First-principles data

Task: estimate the r²SCAN result for Nb12CrGa5C6 (space group P-62m).
Answer: shear modulus G 108 GPa and modulus of elasticity in tension 270 GPa

Q: What does r²SCAN give for Ti3MoMn6Al2 (0001) (space group P3m1)?
A: The surface energy σ is 2.05 J m-2.

Task: estimate the r²SCAN+U result for CaCu2MnTc4O12 (space group Immm).
Answer: volume per atom 10.7 Å3/atom

Q: What does r²SCAN+rVV10 give for RhVS3 (space group P2_1/c)?
A: The maximum on-site magnetic moment is 1.53 μB, the μ_0M is 0.00 T and the energy gain of the FM state over the most stable alternative spin configuration is -36 meV per magnetic atom.

Q: What does r²SCAN give for Ni4RhIn (0001) (space group P3m1)?
A: The surface energy σ is 1.57 J m-2.

Q: What does r²SCAN+rVV10 give for CuMnVSe4 (space group Imma)?
A: The maximum on-site magnetic moment is 3.65 μB, the μ_0M is 0.42 T, the abs(P(E_F)) is 90 % and the energy gain of the FM state over the most stable alternative spin configuration is 63 meV per magnetic atom.

Task: estimate the r²SCAN result for BaCu4O5 (space group C2/m).
Answer: crystal density 5.50 g/cm3, energy relative to competing phases 30 meV atom⁻¹ and cohesive energy 4.36 eV per atom

Q: What does r²SCAN+rVV10 give for HfNi4As4 (space group P-6m2)?
A: The volume per atom is 14.7 Å3/atom.

Task: estimate the r²SCAN result for Sr3NiZn2Sb4 (space group Pma2).
Answer: crystal density 5.72 g/cm3, energy relative to competing phases 76 meV atom⁻¹, cohesive energy 3.07 eV per atom and electronic density of states at the Fermi level N(E_F) 0.24 per eV per atom

Q: What does r²SCAN give for Ca2Fe3RuSi4 (space group P1)?
A: The formation energy is -0.46 eV per atom.

Q: What does r²SCAN give for AuInTe2 (space group I-42m)?
A: The calculated energy band gap is 1.39 eV.

Q: What does r²SCAN give for K3OsNb2O9 (space group P6_3/mmc)?
A: The K_0 is 138 GPa.

Q: What does r²SCAN give for BiAlO3 (space group P-1)?
A: The formation energy is -2.23 eV per atom.

Task: estimate the r²SCAN+U+rVV10 result for ZnMn2TeO6 (space group R3).
Answer: maximum on-site magnetic moment 4.18 μB, μ_0M 0.00 T and energy gain of the FM state over the most stable alternative spin configuration -16 meV per magnetic atom

Q: What does r²SCAN+U give for LaCo2F7 (space group P212121)?
A: The formation energy is -3.15 eV per atom.

Task: estimate the r²SCAN+DMFT at 600 K result for IrV2O6 (space group P4_2/mnm) (double counting: following, bands: r2scan, kelvin: 600).
Answer: proportion of states on the magnetic ions at the poorer edge of the DMFT band gap, defined as 0 if the gap is absent or set by a broad band 0.00 %

Task: estimate the GGA-PBEsol result for YTh3Cr8Al6C6 (space group Cm).
Answer: shear modulus G 93 GPa and modulus of elasticity in tension 228 GPa

Q: What does r²SCAN+D4 give for S6O18 (space group R-3)?
A: The calculated energy band gap is 6.15 eV.

Q: What does r²SCAN+rVV10 give for NiScSe (space group P21/m)?
A: The volume per atom is 18.2 Å3/atom.

Task: estimate the HSE06 fit to orders, Monte Carlo result for thiospinel CoRh2S4 (space group Fd-3m) (transition: Néel).
Answer: Néel point from a fit to magnetic orders with the HSE06 hybrid functional 126 K
In experiments on it, the Néel temperature is 400 K (spinel).

Task: estimate the r²SCAN result for perovskite SrIrO3 (space group Pnma) (remark: the crystal is unstable).
Answer: O2 release energy 2.45 eV per molecule

Q: What does r²SCAN give for Zn2O (space group P-4m2)?
A: The net magnetic moment μ is 0.00 Bohr magnetons per atom.

Task: estimate the r²SCAN result for C14 HfFe2 (10-10) (space group P6_3/mmc).
Answer: vacuum work function 3.93 eV

Task: estimate the r²SCAN result for Rb3YNb2O8 (space group P-3m1).
Answer: volume per atom 18.7 Å3/atom

Q: What does r²SCAN+U give for Ba5Ti8ReO23 (space group P1)?
A: The energy gain of the lowest magnetic state found (collinear or noncollinear) over the trial's own order is 12.3 meV per magnetic atom, the stabilisation energy of non-collinear magnetic order at fixed crystal structure is 10.3 meV per magnetic atom, the relative spin angle θ for the closest neighbors that are not collinear is 120 °, the noncollinear (NCL) energy gain ΔE vs. the lowest collinear (CL) state is 10.3 meV per magnetic atom, the stabilisation energy of non-coplanar magnetic order with respect to the lowest-energy planar or collinear order is 0.0 meV per magnetic atom and the stabilization energy of the lowest collinear or noncollinear state relative to the ferromagnet is 140 meV per magnetic atom.

Task: estimate the a learned potential, quasi-harmonic to first order, on a structure that the potential relaxed and DFT didn't result for Y2Rh3AuHg2 (space group Pmmm).
Answer: coefficient of linear thermal expansion parallel to c at 300 K (machine learning force field) 8.3 10⁻⁶/K

Q: What does r²SCAN+U give for Y2AgNiO5 (space group Pbcm)?
A: The crystal density is 5.40 g/cm3 and the energy relative to competing phases is 169 meV atom⁻¹.

Q: What does r²SCAN+rVV10 give for Mn5PtAs2 (space group C2)?
A: The maximum on-site magnetic moment is 3.84 μB, the μ_0M is 0.00 T, the abs(P(E_F)) is 0.00 % and the energy gain of the FM state over the most stable alternative spin configuration is -131 meV per magnetic atom.

Q: What does r²SCAN give for BeB2O4 (space group Pna21)?
A: The volume per atom is 7.0 Å3/atom.

Task: estimate the r²SCAN result for Sr3ZnPb2Sn (space group Imm2).
Answer: calculated energy band gap 0.00 eV

Q: What does r²SCAN+rVV10 give for ordered GaTe0.5Se0.5 (space group R3m)?
A: The net magnetic moment μ is 0.00 Bohr magnetons per atom.

Q: What does the filling of voids (a learned potential's choice of filling) give for Cu4Ti3O8 (space group R-3m) (element: Li)?
A: The incorporated Li content x (atoms/f.u.) is 1.